Calculated properties

We ran PBE+D3 on In$_{2}$Ga$_{3}$AlP$_{6}$ [C2] (remark: doubtful: it includes the strain energy of another functional's geometry) and found that its formation energy per atom is -0.40 eV/atom.
We ran DFT-PBE on the (0 1 0) surface plane of Ga$_{4}$AlAs$_{4}$Sb [Cm] (film 4.1 angstroms in thickness) and found that its electron affinity is 3.47 eV.
When a $\mathrm{Bi_{Nb}}$ center in Li$_{2}$NbOsO$_{6}$ [R$\bar{3}$] (1/4 substitution) is calculated with DFT-PBEsol, the ΔE$_{sub}$ is 6.35 eV.
We ran DFT-PBEsol on the (1 0 0) surface plane of Th$_{2}$CoN$_{3}$ [Immm] (film 7.0 angstroms in thickness) and found that its mean nearest-neighbour distance is 2.066 Å, its film thickness (nucleus to nucleus) is 5.196 Å and its shortest interatomic contact is 1.876 Å.
We ran r²SCAN+rVV10 on a neutral $\mathrm{v_{W}}$ center (site 2 of 3) in W$_{3}$MoO$_{12}$ [P4mm] (32 atoms per supercell, pure elements as reference) (remark: doubtful: it includes the strain energy of another functional's geometry) and found that its ΔE$_{f}$ is 20.87 eV.
We ran MACE-MPA-0 (machine-learned potential) on Ga on the vanadium site (Ga_V) in hexagonal WVS4 [P-6m2] (1 in every 4 substituted) (remark: doubtful: it includes the strain energy of another functional's geometry) and found that its ΔE$_{sub}$ is 2.83 eV.
We ran PBE+rVV10L on a $\mathrm{As_{Se}}$ center (site 1 of 3) in SnPtSSe$_{3}$ [P3m1] (1/12 substitution) and found that its average DOS within approximately ±0.4 eV of the Fermi level is 0.257 states/eV per atom.
Experimentally, undoped Cs3Sb2Br9 (trigonal, P-3m1) has a band gap of 2.36 eV. We ran DFT-PBE on a $\mathrm{Pb_{Sb}}$ center in trigonal cesium antimony bromide [P$\bar{3}$m1] (1/4 substitution) (remark: doubtful: the moment doesn't fit the electron count, so bands are partly filled on this k-mesh) and found that its calculated widest band gap in the vicinity of the Fermi level is 2.013 eV and its calculated ε(lowest unoccupied) − ε(highest occupied) is 0.000 eV.